Simulation summary

At the GGA-PBEsol level, the neutral point defect V_O (site 5 of 5) in ordered KTa0.5Nb0.5O3 (space group Pm, No. 6) (30-atom supercell, referenced to the pure elements) shows a defect formation energy of 5.3 eV.
At the SCAN level, potassium zirconate (K2ZrO3) (space group Pnma, No. 62) (remark: doubtful: it includes the strain energy of another functional's geometry) shows an energy of formation of -2.8 eV/atom.